According to DFT-HSE06, a substitutional gold atom (AuGe) in diamond-cubic germanium (at the measured lattice, charge 0, spin 1/2, about Cs symmetry, nucleus: Ge with 3 Ge at 2.43 to 2.48 Å and 1 Au at 2.48 Å, with the most spin, mean of 2 alike) (remark: sensitive to the k-mesh; rough, as it's sensitive to the k-mesh; the isotropic part lacks core polarization) has a principal HFCC A(⁷³Ge), smallest in magnitude of -31.5 MHz, a germanium-73 hyperfine tensor eigenvalue with the middle absolute value of -32.1 MHz and a principal ⁷³Ge HFCC of greatest magnitude of -57.9 MHz.